With DFT (r2SCAN), we obtain for LaNiRhSbAs [P4/nmm, tetragonal] a nearest neighbours (Ni–As) of 2.41 Å, a nearest neighbours (Ni–Sb) of 2.55 Å, a nearest neighbours (Rh–Sb) of 2.64 Å and a nearest neighbours (La–As) of 3.19 Å. Calculations on K3Re2NCl10 [I4/mmm, tetragonal] with r2SCAN+rVV10 yield a nearest neighbours (Re–N) of 1.79 Å, a nearest neighbours (Re–Cl) of 2.35 Å and a nearest neighbours (K–Cl) of 3.20 Å. Calculations on Ba3U2NpO9 [C2/m] with r2SCAN+U yield a nearest neighbours (U–O) of 2.20 Å, a nearest neighbours (Np–O) of 2.22 Å and a nearest neighbours (Ba–O) of 2.76 Å. With r2SCAN+rVV10, we obtain for Ac4SiS3 [I4/mmm, tetragonal] a nearest neighbours (Ac–Si) of 3.09 Å and a nearest neighbours (Ac–S) of 3.10 Å. Calculations on the silver indium fluoride AgInF4 [C2/c, monoclinic] with DFT (r2SCAN) yield a nearest neighbours (In–F) of 2.02 Å and a nearest neighbours (Ag–F) of 2.43 Å. With r2SCAN+rVV10, we obtain for Pb4I3Br5 [P3m1] a nearest neighbours (Pb–Br) of 3.05 Å and a nearest neighbours (Pb–I) of 3.22 Å. With r2SCAN+U+rVV10, we obtain for the copper iron chloride CuFe2Cl8 [C2/m, monoclinic] a nearest neighbours (Fe–Cl) of 2.14 Å and a nearest neighbours (Cu–Cl) of 2.29 Å. Calculations on the strontium chromium protactinium sulfide Sr2CrPaS6 [P21/c, monoclinic] with DFT (r2SCAN) yield a nearest neighbours (Cr–S) of 2.42 Å, a nearest neighbours (Pa–S) of 2.61 Å and a nearest neighbours (Sr–S) of 3.00 Å. With DFT (r2SCAN), we obtain for the gadolinium gallium nitride Gd3GaN [Pm-3m, cubic] a nearest neighbours (Gd–N) of 2.40 Å and a nearest neighbours (Gd–Ga) of 3.40 Å. Calculations on intermetallic NbCuGaAl [Pmmm, orthorhombic] with DFT (r2SCAN) yield a nearest neighbours (Cu–Al) of 2.72 Å and a nearest neighbours (Nb–Ga) of 2.72 Å. Calculations on Rh2SiSb [Pmc21, orthorhombic] with DFT (r2SCAN) yield a nearest neighbours (Rh–Si) of 2.31 Å and a nearest neighbours (Rh–Sb) of 2.59 Å. Calculations on intermetallic Li4Hg4In3 [P2/m, monoclinic] with DFT (r2SCAN) yield a nearest neighbours (Li–Hg) of 2.79 Å and a nearest neighbours (Hg–In) of 2.95 Å. Calculations on KCmCl4 [P-1, triclinic] with r2SCAN+rVV10 yield a nearest neighbours (Cm–Cl) of 2.66 Å and a nearest neighbours (K–Cl) of 3.10 Å. With DFT (r2SCAN), we obtain for the calcium aluminum silicide Ca2AlSi3 [Imm2, orthorhombic] a nearest neighbours (Si–Si) of 2.31 Å, a nearest neighbours (Al–Si) of 2.40 Å and a nearest neighbours (Ca–Si) of 3.11 Å. Calculations on intermetallic Mn3Fe [Cmcm, orthorhombic] with DFT (r2SCAN) yield a nearest neighbours (Mn–Fe) of 2.52 Å and a nearest neighbours (Mn–Mn) of 2.54 Å. Calculations on Ag2Zr(PO4)2 [P-3, trigonal] with DFT (r2SCAN) yield a nearest neighbours (P–O) of 1.50 Å, a nearest neighbours (Zr–O) of 2.09 Å and a nearest neighbours (Ag–O) of 2.22 Å.